Simulation summary

LAK on r2SCAN geometries predicts that Pmc21 MgZnO<sub>2</sub> doped with 2.6×10^21 cm^-3 Hf on Zn sites (12.5% substitution) (ordered alloy, periodic array of neutral dopants, at the undoped r2SCAN lattice, no spin-orbit coupling) (remark: not checked against measurements; the host is distorted throughout the cell) has a VBM shift upon doping, with host-core alignment of -0.198 eV, a fraction of spectral weight preserved at the valence band edge of 64 % and a Hf contribution to the valence band maximum of 0.5 %.
LAK on r2SCAN+rVV10 geometries predicts that 2H-MoS<sub>2</sub> (P63/mmc) with a substitutional Re_Mo density of 5.8×10²⁰ cm⁻³ (3.12% of the Mo sublattice) (bulk layered crystal, periodic array of neutral dopants, at the undoped r2SCAN+rVV10 lattice, no spin-orbit coupling) (remark: not checked against measurements) has a VBM shift upon doping, with host-core alignment of -0.027 eV, a fraction of spectral weight preserved at the valence band edge of 99 %, a Re contribution to the valence band maximum of 1.7 %, a spin splitting at the top of the valence band (E<sub>minority</sub> − E<sub>majority</sub>) of 0.035 eV, a ΔE<sub>CBM</sub> (doped minus undoped, host cores aligned) of -0.031 eV and a Bloch character retained by the conduction band edge of 93 %.
r2SCAN predicts that heavily doped InSb (F-43m) with 3.12% substitution of In by Hg ([Hg] = 4.5×10²⁰ cm⁻³) (periodic array of neutral dopants, at the undoped r2SCAN+rVV10 lattice, no spin-orbit coupling) (remark: not checked against measurements) has a VBM shift upon doping, with host-core alignment of 0.082 eV, a fraction of spectral weight preserved at the valence band edge of 97 %, a Hg contribution to the valence band maximum of 1.9 %, a ΔE<sub>CBM</sub> (doped minus undoped, host cores aligned) of 0.031 eV, a Bloch character retained by the conduction band edge of 100 % and an atom-projected weight of Hg at the conduction band edge E<sub>C</sub> of 1.2 %.
TASK on r2SCAN geometries predicts that GaP (F-43m) with C on 6.25% of the P sites (1.5×10²¹ cm⁻³) (periodic array of neutral dopants, at the undoped r2SCAN lattice, no spin-orbit coupling) (remark: not checked against measurements) has a VBM shift upon doping, with host-core alignment of 0.083 eV, a fraction of spectral weight preserved at the valence band edge of 98 %, a C contribution to the valence band maximum of 4.4 %, a ΔE<sub>CBM</sub> (doped minus undoped, host cores aligned) of 0.091 eV, a Bloch character retained by the conduction band edge of 97 % and an atom-projected weight of C at the conduction band edge E<sub>C</sub> of 0.9 %.
TASK on r2SCAN+rVV10 geometries gives 2H-WS2 (P63/mmc) with Se on 2.08% of the S sites (7.7×10²⁰ cm⁻³) (bulk layered crystal, periodic array of neutral dopants, at the undoped r2SCAN+rVV10 lattice, no spin-orbit coupling) (remark: not checked against measurements) a VBM shift upon doping, with host-core alignment of -0.001 eV, a fraction of spectral weight preserved at the valence band edge of 100 %, a Se contribution to the valence band maximum of 0.5 %, a ΔE<sub>CBM</sub> (doped minus undoped, host cores aligned) of -0.011 eV, a Bloch character retained by the conduction band edge of 99 % and an atom-projected weight of Se at the conduction band edge E<sub>C</sub> of 1.3 %.
LAK on r2SCAN geometries predicts that BAs (F-43m) at 6.25% Si occupancy of the B site (2.3×10²¹ Si atoms per cm³) (periodic array of neutral dopants, at the undoped r2SCAN lattice, no spin-orbit coupling) (remark: not checked against measurements) has a VBM shift upon doping, with host-core alignment of -0.088 eV, a fraction of spectral weight preserved at the valence band edge of 99 %, a Si contribution to the valence band maximum of 2.6 %, a ΔE<sub>CBM</sub> (doped minus undoped, host cores aligned) of -0.210 eV, a Bloch character retained by the conduction band edge of 98 % and an atom-projected weight of Si at the conduction band edge E<sub>C</sub> of 6.7 %.
r2SCAN gives heavily doped GaSb (F-43m) with 1.56% substitution of Sb by O ([O] = 2.7×10²⁰ cm⁻³) (periodic array of neutral dopants, at the undoped r2SCAN+rVV10 lattice, site symmetry 3m, no spin-orbit coupling) (remark: not checked against measurements; another form is close in energy, and other methods may prefer it) a VBM shift upon doping, with host-core alignment of -0.050 eV, a fraction of spectral weight preserved at the valence band edge of 92 % and an O contribution to the valence band maximum of 0.4 %.
r2SCAN gives GaAlAs2 (P-4m2) with Mg on 3.12% of the Ga sites (3.4×10²⁰ cm⁻³) (ordered alloy, periodic array of neutral dopants, at the undoped r2SCAN lattice, no spin-orbit coupling) (remark: not checked against measurements) a VBM shift upon doping, with host-core alignment of 0.037 eV, a fraction of spectral weight preserved at the valence band edge of 96 %, a Mg contribution to the valence band maximum of 0.4 %, a ΔE<sub>CBM</sub> (doped minus undoped, host cores aligned) of 0.047 eV, a Bloch character retained by the conduction band edge of 95 % and an atom-projected weight of Mg at the conduction band edge E<sub>C</sub> of 0.1 %.